First-principles data

Formula, System, Functional, Remark, IP [eV]
TiSn3S8, "2D form, on the lattice of ZrSn3S8", r2SCAN, -, 6.93
TiNBr, 2D form, PBE, -, 6.31
Sn2CO2, "2D form, +3% biaxial strain in its plane", PBEsol, -, 7.06
InSe, "2D form, -2% biaxial strain in its plane", HSE06, -, 6.56
ordered Hf0.5Zr0.5S2, 2D form, optB88-vdW, -, 6.71
In2Ga4Se3S3, "2D form, +1.5% uniaxial strain along a shortest lattice vector", PBE, doubtful, 5.97
WS2, "sheet, +3% biaxial strain in its plane", LDA, -, 5.84
Bi2S3, 2D form, rSCAN, -, 6.70
InI, "2D form, +1% uniaxial strain in its plane, at right angles to a shortest lattice vector", LDA, -, 4.79
MnFeP2Se6, "2D form, on the lattice of MnFeP2S6", optB86b-vdW, -, 4.62
SnPt2Se6, 2D form, PBEsol, -, 5.44
MgH2O2, sheet, PBEsol+D3(BJ), -, 4.52
ordered GeS0.5Se0.5, "2D form, +2% biaxial strain in its plane", WC, -, 4.84
BaPbSn2F8, "2D form, -1.5% biaxial strain in its plane", HSE06, -, 6.80
Al2InGaTeSe3, "sheet, -2% biaxial strain in its plane", PBE0@PBE, doubtful, 6.29
WMoS2Te2, 2D form, PBE, doubtful, 4.35
NbSeI2, 2D form, PBEsol, -, 5.21
ordered Sn0.75Ge0.25S2, 2D form, PBEsol, -, 6.58
MoTe2, 2D form, HSE06@PBE, -, 4.95
GeS, "2D form, on the lattice of GeSe", PBE, -, 5.25
In3Al2GaSe6, "2D form, +1.5% biaxial strain in its plane", PBEsol+D3(BJ), doubtful, 5.94
MoS2, "2D form, +1.6% uniaxial strain in its plane, at right angles to a shortest lattice vector, other dimensions held", PBEsol, -, 5.95
PbO, "2D form, +0.5% uniaxial strain along a shortest lattice vector", PBE0@PBE, -, 6.09
ordered Ge0.5Sn0.5Se2, "2D form, +2.4% biaxial strain in its plane", PBE, -, 6.04